SrHfSb2Te2 (Pmm2), neutral Hf vacancy, under -0.75% of biaxial strain in the (100) plane (on the ordered crystal's own axes), 24-atom cell by GGA-PBEsol -> mean outward shift of the defect site's first shell of neighbours 0.023 Å, largest shift of a host atom 0.263 Å
epsilon-Ti2N (P42/mnm), (001) surface, 6.0 Å film by rVV10 -> surface energy 2.81 J/m²
Fe4Co (I4/mmm) by GGA-PBE -> density of states within about 0.2 eV of the Fermi level 0.580 states/eV per atom, spin polarisation near the Fermi level 13.46 %, largest spin moment on one atom 2.618 μB
hexagonal HfSiC$_2$ (P6$_3$mc), (11$\bar{2}$0) facet, d$_{slab}$ = 5.0 Å by GGA-PBE -> surface energy 1.62 J/m²
monoclinic Ge$_3$STe$_2$ (Cm), (010) facet, d$_{slab}$ = 4.0 Å by HSE06 -> ionization potential 4.99 eV
rhombohedral Mg$_4$CaO$_5$ (R$\bar{3}$m) by MACE-MPA-0+D3(BJ) (machine-learned potential) -> bulk modulus 151 GPa
orthorhombic ordered W$_{0.5}$Mo$_{0.5}$O$_3$ (Pmn2$_1$), atomically thin sheet, 2-layer by GGA-PBE -> hole mass (harmonic mean over directions) 1.198 m_e
orthorhombic Ni$_3$Co$_3$MoTa (Amm2), Ti$_\text{Ta}$ defect, 1-in-4 replacement by GGA-PBE (remark: doubtful: it includes the strain energy of another functional's geometry) -> substitution energy -0.35 eV